{"compound": "hafnium gallium nitride (Hf₂GaN)", "space_group": "R3̄m", "system": "(112̄0) facet, t_film = 6.4 Å", "method": "HSE06", "vacuum work function [eV]": 3.32}
{"compound": "strontium cadmium germanide (SrCd₂Ge₂)", "space_group": "I4/mmm", "system": "(100) facet, t_film = 6.7 Å", "method": "r²SCAN", "vacuum work function [eV]": 3.96}
{"compound": "Nb-Co-Cu compound Nb₂Co₃Cu", "space_group": "Ama2", "system": "(110) facet, t_film = 8.5 Å", "method": "PBEsol", "vacuum work function [eV]": 4.20}
{"compound": "Th-Pd-In compound Th₂Pd₂In", "space_group": "P4/mbm", "system": "(100) facet, t_film = 7.8 Å", "method": "HSE03", "vacuum work function [eV]": 3.25}
{"compound": "yttrium niobium boride (YNb₂B₆)", "space_group": "P6/mmm", "system": "(101̄0) facet, t_film = 9.4 Å", "method": "HSE06", "vacuum work function [eV]": 5.12}
{"compound": "Nb-V-Mo compound Nb₈V₂Mo", "system": "(100) slab, ~8 Å thick, indexed on the ordered crystal's axes, outermost V replaced by Ti", "method": "r²SCAN", "vacuum work function [eV]": 3.59}
{"compound": "Sr-Zn-Al compound SrZn₂Al₂", "system": "(100) slab, ~8 Å thick, indexed on the ordered crystal's axes, outermost Al replaced by In", "method": "PBEsol", "vacuum work function [eV]": 3.86}
{"compound": "La3Rh2CuIn3", "space_group": "P-62m", "system": "(10-10) surface, 6.5 Å film", "method": "PBEsol", "vacuum work function [eV]": 2.80}
{"compound": "Pt2AgGa2", "space_group": "P4/mbm", "system": "(100) surface, 3.7 Å film", "method": "TASK", "vacuum work function [eV]": 4.63}
{"compound": "Ru₃PtGeSi₃(110)", "space_group": "P4mm", "system": "t_film = 4.2 Å", "method": "r²SCAN", "vacuum work function [eV]": 4.91}
{"compound": "Sr-Au-Sn compound SrAu₂Sn₂", "space_group": "P2₁/m", "system": "(010) facet, t_film = 9.2 Å", "method": "r²SCAN", "remark": "doubtful: the cells may differ in a second way, such as a distortion that only some of them made, so their differences needn't come from the stated change", "vacuum work function [eV]": 3.92}
{"compound": "LaPdGeN(100)", "space_group": "P4/nmm", "system": "t_film = 7.9 Å", "method": "LDA", "vacuum work function [eV]": 3.29}